- 2-atom Re cluster on the bare MgO(100) surface, putative global minimum, unreacted with the surface: HSE06+D3(BJ)//r²SCAN+rVV10 (remark: the same calculation in r2SCAN+rVV10 missed its lab check) energy gain per atom on clustering of isolated adatoms (positive if clustering is favorable) 1.52 eV, E_(N−1) + E_1 − E_N (adsorbed clusters and isolated adatom) 3.04 eV, mean adsorption energy per atom relative to free atoms (positive = exothermic) 2.57 eV
- Mo(110)-supported Nb5 cluster, putative global minimum, unreacted with the surface: r²SCAN+rVV10 (remark: this method missed its lab check) energy gain per atom on clustering of isolated adatoms (positive if clustering is favorable) 0.52 eV, E_(N−1) + E_1 − E_N (adsorbed clusters and isolated adatom) 0.43 eV, formation energy per atom relative to the bulk metal 0.24 eV, mean adsorption energy per atom relative to free atoms (positive = exothermic) 6.52 eV, dissociation energy into adsorbed 3-atom and 2-atom clusters 0.81 eV
- Zn_3 cluster on α-Al2O3(0001) hydroxylated with 15.3 bridging OH per nm², putative global minimum, unreacted with the surface: DFT-PBEsol (remark: the same calculation in r2SCAN+rVV10 missed its lab check; the flat form isn't level) energy gain per atom on clustering of isolated adatoms (positive if clustering is favorable) 0.20 eV, E_(N−1) + E_1 − E_N (adsorbed clusters and isolated adatom) 0.51 eV, formation energy per atom relative to the bulk metal 1.24 eV, mean adsorption energy per atom relative to free atoms (positive = exothermic) 0.34 eV
- 2-atom Ta cluster on the bare RuAl(110) surface, putative global minimum, unreacted with the surface: RPBE (remark: the same calculation in r2SCAN+rVV10 missed its lab check) energy gain per atom on clustering of isolated adatoms (positive if clustering is favorable) -0.29 eV, E_(N−1) + E_1 − E_N (adsorbed clusters and isolated adatom) -0.59 eV, formation energy per atom relative to the bulk metal 1.05 eV, mean adsorption energy per atom relative to free atoms (positive = exothermic) 6.42 eV
- a 4-atom Fe cluster on monolayer MoSe2, lowest form found, unreacted with the surface: rev-vdW-DF2 (remark: the same calculation in r2SCAN+rVV10 missed its lab check; rests on an intact structure that is metastable against reacting with the surface) energy gain per atom on clustering of isolated adatoms (positive if clustering is favorable) 0.96 eV, E_(N−1) + E_1 − E_N (adsorbed clusters and isolated adatom) 1.77 eV, formation energy per atom relative to the bulk metal 2.23 eV, mean adsorption energy per atom relative to free atoms (positive = exothermic) 2.81 eV, dissociation energy into adsorbed 2-atom and 2-atom clusters 2.82 eV
- 6-atom Sn cluster on the bare TiC(100) surface, putative global minimum, unreacted with the surface: r²SCAN+rVV10 (remark: this method missed its lab check; a larger cell may hold a lower, longer shape) energy gain per atom on clustering of isolated adatoms (positive if clustering is favorable) 0.96 eV, E_(N−1) + E_1 − E_N (adsorbed clusters and isolated adatom) 0.89 eV, mean adsorption energy per atom relative to free atoms (positive = exothermic) 3.82 eV, dissociation energy into adsorbed 4-atom and 2-atom clusters 0.38 eV, dissociation energy into adsorbed 3-atom and 3-atom clusters 0.62 eV
- 3-atom Bi nanocluster on adsorbate-free beta-Si3N4(0001), putative global minimum, unreacted with the surface: DFT-PBEsol (remark: the same calculation in r2SCAN+rVV10 missed its lab check; the surface is metastable, as it has a lower form) energy gain per atom on clustering of isolated adatoms (positive if clustering is favorable) 0.77 eV, E_(N−1) + E_1 − E_N (adsorbed clusters and isolated adatom) 1.07 eV, mean adsorption energy per atom relative to free atoms (positive = exothermic) 3.85 eV
- adsorbed Nb5 cluster on an α-cristobalite SiO2(101) slab with areal densities of 2.4 nm⁻² for OSi(CH3)3 and 2.4 nm⁻² for OH, putative global minimum, unreacted with the surface: DFT-PBEsol (remark: the same calculation in r2SCAN+rVV10 missed its lab check; an atom lies within the surface; may include a change of the surface itself; rests on an intact structure that is metastable against reacting with the surface) energy gain per atom on clustering of isolated adatoms (positive if clustering is favorable) 3.86 eV, E_(N−1) + E_1 − E_N (adsorbed clusters and isolated adatom) 5.24 eV
- Pt(111)-supported Mn2 cluster, putative global minimum, unreacted with the surface: DFT-PBEsol (remark: the same calculation in r2SCAN+rVV10 missed its lab check) energy gain per atom on clustering of isolated adatoms (positive if clustering is favorable) -0.05 eV, E_(N−1) + E_1 − E_N (adsorbed clusters and isolated adatom) -0.09 eV, mean adsorption energy per atom relative to free atoms (positive = exothermic) 4.32 eV
- a 5-atom Nb cluster on bare TaC(100), lowest form found, unreacted with the surface: r²SCAN+rVV10 (remark: this method missed its lab check) energy gain per atom on clustering of isolated adatoms (positive if clustering is favorable) 1.43 eV, formation energy per atom relative to the bulk metal 1.00 eV, mean adsorption energy per atom relative to free atoms (positive = exothermic) 5.76 eV, dissociation energy into adsorbed 3-atom and 2-atom clusters 2.24 eV
- adsorbed rhenium cluster of 6 atoms on the clean Ta-terminated θ-TaN(0001) surface, putative global minimum, unreacted with the surface: r²SCAN+rVV10 (remark: this method missed its lab check; a larger cell may hold a lower, longer shape; the program warned about an electronic state; the slab's magnetism may be an artefact) energy gain per atom on clustering of isolated adatoms (positive if clustering is favorable) 0.21 eV, E_(N−1) + E_1 − E_N (adsorbed clusters and isolated adatom) 0.39 eV, formation energy per atom relative to the bulk metal 0.81 eV, mean adsorption energy per atom relative to free atoms (positive = exothermic) 7.15 eV, dissociation energy into adsorbed 4-atom and 2-atom clusters 0.63 eV, dissociation energy into adsorbed 3-atom and 3-atom clusters 0.91 eV
- Fe_2 on OH-covered monoclinic HfO2(-111) (terminal OH: 2.3 nm⁻², bridging OH: 2.3 nm⁻²), putative global minimum, unreacted with the surface: HSE06+D3(BJ)//r²SCAN+rVV10 (remark: the same calculation in r2SCAN+rVV10 missed its lab check) energy gain per atom on clustering of isolated adatoms (positive if clustering is favorable) 0.24 eV, E_(N−1) + E_1 − E_N (adsorbed clusters and isolated adatom) 0.48 eV, mean adsorption energy per atom relative to free atoms (positive = exothermic) 1.86 eV
- Rh(111)-supported Re2 cluster, putative global minimum, unreacted with the surface: DFT-PBEsol (remark: the same calculation in r2SCAN+rVV10 missed its lab check) energy gain per atom on clustering of isolated adatoms (positive if clustering is favorable) 0.43 eV, E_(N−1) + E_1 − E_N (adsorbed clusters and isolated adatom) 0.87 eV, formation energy per atom relative to the bulk metal 2.26 eV, mean adsorption energy per atom relative to free atoms (positive = exothermic) 6.52 eV
- Ag(111)-supported Re5 cluster, putative global minimum, unreacted with the surface: RPBE (remark: the same calculation in r2SCAN+rVV10 missed its lab check; rests on an intact structure that is metastable against reacting with the surface) energy gain per atom on clustering of isolated adatoms (positive if clustering is favorable) 2.87 eV, E_(N−1) + E_1 − E_N (adsorbed clusters and isolated adatom) 3.86 eV, formation energy per atom relative to the bulk metal 2.73 eV, mean adsorption energy per atom relative to free atoms (positive = exothermic) 4.31 eV, dissociation energy into adsorbed 3-atom and 2-atom clusters 4.83 eV
- 4-atom Ni cluster on the bare RuO2(110) surface, putative global minimum, unreacted with the surface: DFT-PBEsol (remark: the same calculation in r2SCAN+rVV10 missed its lab check; includes a change of the slab's own moment; the program warned about an electronic state; the slab's magnetism may be an artefact) energy gain per atom on clustering of isolated adatoms (positive if clustering is favorable) 0.68 eV
- 4-atom Al cluster on the bare GaN(10-10) surface, putative global minimum, unreacted with the surface: rev-vdW-DF2 (remark: the same calculation in r2SCAN+rVV10 missed its lab check; the intact adatom is only metastable; the program warned about an electronic state) energy gain per atom on clustering of isolated adatoms (positive if clustering is favorable) 0.54 eV, E_(N−1) + E_1 − E_N (adsorbed clusters and isolated adatom) 1.00 eV
- 3-atom palladium cluster supported on monolayer PtSe2 in the 1T phase, putative global minimum, unreacted with the surface: r²SCAN+rVV10 (remark: this method missed its lab check; a much lower form may have been missed; rests on an intact structure that is metastable against reacting with the surface; the heaped form may be barely stable, or a saddle) energy gain per atom on clustering of isolated adatoms (positive if clustering is favorable) 0.25 eV, E_(N−1) + E_1 − E_N (adsorbed clusters and isolated adatom) 0.52 eV, mean adsorption energy per atom relative to free atoms (positive = exothermic) 2.96 eV
- a 3-atom Sn cluster on Ru(0001), with a full layer of H in fcc hollows, lowest form found, unreacted with the surface: RPBE (remark: the same calculation in r2SCAN+rVV10 missed its lab check; includes the adatoms' reaction with the surface's H; a cluster reacted with the surface in this method) energy gain per atom on clustering of isolated adatoms (positive if clustering is favorable) 0.00 eV, E_(N−1) + E_1 − E_N (adsorbed clusters and isolated adatom) -0.03 eV
- 2-atom Bi cluster on the bare, p(2×2)-reconstructed Ge(100) surface with buckled dimers, putative global minimum, unreacted with the surface: DFT-PBEsol (remark: the same calculation in r2SCAN+rVV10 missed its lab check; may include a change of the surface itself) energy gain per atom on clustering of isolated adatoms (positive if clustering is favorable) 0.64 eV, E_(N−1) + E_1 − E_N (adsorbed clusters and isolated adatom) 1.27 eV
- a 4-atom Pd cluster on Ti(0001), lowest form found, unreacted with the surface: DFT-PBEsol (remark: the same calculation in r2SCAN+rVV10 missed its lab check; a larger cell may hold a lower, longer shape; the program warned about an electronic state; the slab's magnetism may be an artefact) energy gain per atom on clustering of isolated adatoms (positive if clustering is favorable) 0.03 eV, E_(N−1) + E_1 − E_N (adsorbed clusters and isolated adatom) 0.04 eV, formation energy per atom relative to the bulk metal -1.02 eV, mean adsorption energy per atom relative to free atoms (positive = exothermic) 5.47 eV, dissociation energy into adsorbed 2-atom and 2-atom clusters 0.11 eV
- Sn_6 supported on single-layer h-BN, putative global minimum, unreacted with the surface: r²SCAN+rVV10 (remark: this method missed its lab check) energy gain per atom on clustering of isolated adatoms (positive if clustering is favorable) 2.22 eV, E_(N−1) + E_1 − E_N (adsorbed clusters and isolated adatom) 3.13 eV, mean adsorption energy per atom relative to free atoms (positive = exothermic) 2.77 eV, dissociation energy into adsorbed 4-atom and 2-atom clusters 3.82 eV, dissociation energy into adsorbed 3-atom and 3-atom clusters 4.39 eV
- Ti_3/(2×1)-O/W(110) (θ_O = 0.5 ML, O at 3-fold hollow sites), most stable isomer identified, with any surface reaction: DFT-PBEsol (remark: the same calculation in r2SCAN+rVV10 missed its lab check; may include a change of the surface itself; it reacts with the surface, and a lower structure may well be missing) energy gain per atom on clustering of isolated adatoms (positive if clustering is favorable) 0.89 eV, formation energy per atom relative to the bulk metal -0.98 eV, mean adsorption energy per atom relative to free atoms (positive = exothermic) 6.80 eV